DFT results

1. CaRh2Si2 (I4/mmm): HSE06 (remark: doubtful: it includes the strain energy of another functional's geometry) enthalpy of formation -1.13 eV per atom
2. LaIr$_4$Ge$_6$ (I$\bar{4}$2m): r²SCAN+SOC enthalpy of formation -0.51 eV per atom
3. Sr$_2$ZnO$_2$I$_2$ (I4/mmm): PBEsol (remark: doubtful: it includes the strain energy of another functional's geometry) enthalpy of formation -2.05 eV per atom
4. Ba3SrLa2O6 (C2): r2SCAN enthalpy of formation -2.93 eV per atom